DFT results

Q: What does DFT-HSE06 give for a Mg-for-Ti substitution in TiCu₂ [Fd-3m, #227] (1/8 substitution)?
A: The density of states within about 0.4 eV of the Fermi level is 0.428 states/eV per atom, the spin polarisation near the Fermi level is -10.71 %, the net spin moment of the cell is 15.41 μB and the largest spin moment on one atom is 1.670 μB.

Q: What does DFT-PBEsol give for Mn4Co8Sn3Pb [Pm-3m]?
A: The density of states within about 0.4 eV of the Fermi level is 0.464 states/eV per atom, the spin polarisation near the Fermi level is 42.77 %, the largest spin moment on one atom is 3.191 μB, the magnetocrystalline anisotropy (positive for an easy axis) is 0.000 meV/atom, the magnetocrystalline anisotropy per volume (positive for an easy axis) is 0.000 MJ/m³ and the orbital moment of the most magnetic element is 0.020 μB.

Task: estimate the DFT-PBEsol result for a Ni-for-Ag substitution (8-fold site) in Mg₅Ag₄Cu [P4/mmm, #123] (1/16 substitution).
Answer: density of states within about 0.4 eV of the Fermi level 0.292 states/eV per atom

Q: What does vdW-DF2 give for an Ir-for-Pt substitution (site 1 of 7) in Pt₁₁Al₅ [P2/m, #10] (1/22 substitution)?
A: The density of states within about 0.4 eV of the Fermi level is 0.383 states/eV per atom.

Q: What does DFT-r2SCAN give for Ca₆Cu₂PdAu₃ [Cmmm, #65]?
A: The density of states within about 0.4 eV of the Fermi level is 0.561 states/eV per atom, the shear modulus (Hill average) is 22.39 GPa, the Young's modulus (Hill average) is 58.61 GPa, the energy of mixing from Ca2PdAu and Ca2CuAu in the P4/mmm structure is -1.105 meV/atom, the Poisson's ratio (Hill average) is 0.309 and the longitudinal speed of sound in a polycrystal is 3.532 km/s.

Q: What does DFT-HSE06 give for a Ge-for-Si substitution in Al₅Si [P31m, #157] (1/12 substitution)?
A: The density of states within about 0.4 eV of the Fermi level is 0.381 states/eV per atom.

Q: What does DFT-HSE06 give for a neutral Al vacancy (site 6 of 6) in Al3N2As [P3m1] (36-atom cell)?
A: The density of states within about 0.4 eV of the Fermi level is 0.095 states/eV per atom.

Task: estimate the DFT-PBEsol result for a C-for-Ni substitution in NiAl₂O₄ [I4₁/amd, #141] (1/4 substitution).
Answer: density of states within about 0.4 eV of the Fermi level 0.292 states/eV per atom, spin polarisation near the Fermi level -84.08 %, net spin moment of the cell 5.997 μB and largest spin moment on one atom 1.570 μB

Q: What does DFT-PBEsol give for a Zr-for-W substitution in C14 Be₂W (1/12 substitution)?
A: The density of states within about 0.4 eV of the Fermi level is 0.302 states/eV per atom.

Task: estimate the r²SCAN-L result for a Sb-for-Ge substitution (site 2 of 2) in BaCaRh₂Ge₂ [P4mm, #99] (1/8 substitution) (remark: doubtful: the average over energy may be far from the value at the Fermi level itself, and can even change the other way).
Answer: density of states within about 0.4 eV of the Fermi level 0.528 states/eV per atom

Task: estimate the TM result for SrAuO₂ [R-3m, #166].
Answer: density of states within about 0.4 eV of the Fermi level 1.141 states/eV per atom

Task: estimate the DFT-r2SCAN result for Mg₅IrPd₄ [P4/mmm, #123].
Answer: density of states within about 0.4 eV of the Fermi level 0.296 states/eV per atom